Simulation summary

We ran HSE06 on Ga on Si's site in beta-Si3N4 (P63/m) (charge 0, spin 1/2, about Cs symmetry, nucleus: Si with 4 N at 1.73 to 1.74 Å, 3.35 Å from the atom with the most spin, mean of 4 alike) (remark: the isotropic part lacks core polarization) and found that its A_iso(²⁹Si) is 4.45 MHz and its ²⁹Si anisotropic HFCC A_aniso (A∥ = A_iso + 2A_aniso) is -0.50 MHz.
When a silicon interstitial (Si_i) in Si (charge +1, spin 1/2, about C3v symmetry, nucleus: Si with 5 Si at 2.35 to 2.47 Å, 2.41 Å from the atom with the most spin, mean of 3 alike) is calculated with r2SCAN on HSE06 geometries (remark: this charge is never the stable one; the isotropic part lacks core polarization), the A_iso(²⁹Si) is -43.3 MHz and the ²⁹Si anisotropic HFCC A_aniso (A∥ = A_iso + 2A_aniso) is -2.86 MHz.
When interstitial H next to interstitial O in 4H-SiC (P63mc) (4H polytype, charge 0, spin 1/2, about C1 symmetry, nucleus: Si with 3 C at 1.83 to 1.89 Å and 1 O at 1.87 Å, with the most spin) is calculated with HSE06 (remark: this charge is never the stable one; the isotropic part lacks core polarization), the A_iso(²⁹Si) is -40.0 MHz and the ²⁹Si anisotropic HFCC A_aniso (A∥ = A_iso + 2A_aniso) is -25.4 MHz.